DFT results

formula	space group	method	remark	result
FeCoCa₂O₆	P1̄	r²SCAN+U	-	quadrupole coupling size (Co) 137 MHz; highest NQR line (Co) 29.4 MHz; field gradient Vzz (Fe) 3.02 ×10²¹ V/m²; field gradient's asymmetry (Fe) 0.10
AlRb₃Sb₂	Ibam	r²SCAN + spin-orbit coupling	-	valence spin splitting 0.00 meV; valence spin splitting coefficient α 0.00 eV Å; conduction spin splitting 0.00 meV; conduction spin splitting coefficient α 0.00 eV Å
VPt12Al3	P4/mmm	r2SCAN	metallic, and in good metals electrons carry most of the heat	bulk over shear modulus 2.50; longitudinal sound speed 4.69 km/s; transverse sound speed 2.40 km/s; mean sound speed 2.68 km/s; Debye temperature 326 K; minimum lattice thermal conductivity 0.88 W/(m K)
IrGa2	Cmcm	r2SCAN	-	bulk modulus 180 GPa
RhYAs	Pnma	r2SCAN	-	mean interband ε2 from 800 to 2500 nm 17
Zn₂Pd₂Zr₂Mg	C2/m	r2SCAN	-	elastic constant (C44) 69.2 GPa; elastic constant (C55) 52.4 GPa; elastic constant (C66) 33.4 GPa; elastic constant (C15) -8.8 GPa; elastic constant (C25) -8.2 GPa; elastic constant (C35) 19.5 GPa
In₅CuSe₈	C2	r²SCAN+rVV10	-	bulk modulus 36 GPa
AlMnGeO₅	Pnnm	r²SCAN+U	-	shear modulus 65.1 GPa; Young's modulus 167 GPa; Poisson ratio 0.28; density 4.00 g/cm³; hydrostatic bulk modulus 123 GPa; universal anisotropy index 0.40
AlHgTeI	P3m1	r²SCAN+rVV10 shifted to the HSE06 gap	-	refractive index at 589 nm (across c) 2.66; refractive index at 589 nm (along c) 2.78
Ti3Ga7	C2/m	r2SCAN	-	mean Bader charge (Ti) 1.13 e; mean Bader charge (Ga) -0.49 e
BiPt₅Fe	P4/mmm	r2SCAN	metallic, and in good metals electrons carry most of the heat	bulk over shear modulus 3.27; longitudinal sound speed 3.79 km/s; transverse sound speed 1.76 km/s; mean sound speed 1.99 km/s; Debye temperature 228 K; minimum lattice thermal conductivity 0.61 W/(m K)
Mo2Br8Cl	C2/m	r²SCAN+U+rVV10	-	formation energy -0.5 eV/atom
C₈H₇ClFNO	Cc	HSE06	-	computed band gap 4.6 eV
IrFe₇	P4/mmm	r2SCAN	-	computed band gap with spin-orbit coupling 0.00 eV
Fe₂Ho₂O₇	Fd3̄m	r²SCAN+U	-	unscreened plasma energy of free electrons 2.29 eV; lowest plasmon 13.19 eV; sunlight absorbed by an opaque piece 73 %; daylight through a 10 nm film 76 %; mean interband ε2 from 800 to 2500 nm 7.6
SnTl₂Br₆	I4/m	r²SCAN+rVV10	-	volume 31 Å³/atom
CdPd₅	Cmmm	r2SCAN	-	nearest neighbours (Pd–Pd) 2.76 Å; nearest neighbours (Pd–Cd) 2.79 Å
Pt₂ScSr	R3̄m	r2SCAN	-	states at Fermi level with spin-orbit coupling 0.53 per eV per atom
Ni₂CuAgF₈	Cmmm	r²SCAN+U	-	magnetisation 0.16 T; spin polarisation at Fermi level 100 %
NaAcO2	I41/amd	r2SCAN	-	nearest neighbours (Ac–O) 2.50 Å; nearest neighbours (Na–O) 2.50 Å
Ba₂SiAs₃	Cmce	HSE06	-	computed band gap 0.0 eV
HoSm₃Li₄Se₈	R3̄m	r2SCAN	-	mean electron effective mass 0.52 m_e
PtPd₄Ba	Cmmm	r2SCAN	-	interband ε2 (3 eV) 11; interband ε2 (5 eV) 5.6
SnZnLa	P6̄m2	r2SCAN	-	reflectance (450 nm) 45 %; reflectance (550 nm) 44 %; reflectance (633 nm) 40 %; reflectance (650 nm) 40 %